DFT results

formula  space group  case  functional  remark  result
Sr2PdZn  R3m  (11-20) face, 8.8 Å thick layer  vdW-DF3-opt2  doubtful: it includes the strain energy of another functional's geometry  surface energy 0.66 J/m2
TaCuGe2  P4/nmm  neutral Ta vacancy, 32-atom cell  r2SCAN meta-GGA  -  density of states within about 0.4 eV of the Fermi level 0.251 states/eV per atom
WMoSi4C6  P3m1  neutral carbon vacancy (VC) (site 2 of 6), 48-site supercell  r2SCAN meta-GGA  -  mean outward shift of the defect site's first shell of neighbours 0.216 Å; largest shift of a host atom 0.647 Å
RbF2  I4/mmm  barium substitutional on rubidium (BaRb), sublattice concentration 1/8  r2SCAN meta-GGA  -  substitution energy -6.51 eV
Ca2MgPt4Si3  P-4m2  nickel substitutional on silicon (NiSi) (4-fold site), sublattice concentration 1/12  HSE06 hybrid DFT  -  density of states within about 0.4 eV of the Fermi level 0.386 states/eV per atom
K3NbSe2Te2  Fmm2  (110) face, 20.2 Å thick layer  optPBE-vdW  -  electron affinity 3.93 eV
KHgSe  C2/m  (001) surface, 21.7 Å film  WC  doubtful: it includes the strain energy of another functional's geometry  surface energy 0.15 J/m2
Ta3NbW2Ru2  Pmm2  -  r²SCAN+SOC  -  density of states within about 0.4 eV of the Fermi level 0.478 states/eV per atom